Computed values

Valence-band holes in monoclinic Sr2SiSe2S2 in #11 was studied in r2SCAN + spin-orbit coupling, where its Seebeck coefficient at 900 K (doping 1e+18 per cm³) equals 711 μV/K, its Seebeck coefficient at 900 K (doping 1e+19 per cm³) equals 512 μV/K, its Seebeck coefficient at 900 K (doping 1e+20 per cm³) equals 315 μV/K and its Seebeck coefficient at 900 K (doping 1e+21 per cm³) equals 123 μV/K.
monoclinic BaNi(SO4)2 in #12 was studied in r2SCAN+U, where its rms displacement along one axis at 0 K (Ba) equals 0.041 Å, its rms displacement along one axis at 0 K (Ni) equals 0.042 Å, its rms displacement along one axis at 0 K (S) equals 0.042 Å and its rms displacement along one axis at 0 K (O) equals 0.063 Å.
Within HSE06 + spin-orbit coupling, holes in Sr4CaO5 in I4/m is found to have a highest power factor over relaxation time (300 K) of 37 ×10¹⁰ W/(m K² s), a highest power factor over relaxation time (600 K) of 81 ×10¹⁰ W/(m K² s) and a highest power factor over relaxation time (900 K) of 100 ×10¹⁰ W/(m K² s).
orthorhombic barium monoferrite (BaFe2O4) in #36 was studied in r2SCAN+U, where its rms displacement along one axis at 0 K (Ba) equals 0.039 Å, its rms displacement along one axis at 0 K (Fe) equals 0.041 Å and its rms displacement along one axis at 0 K (O) equals 0.064 Å.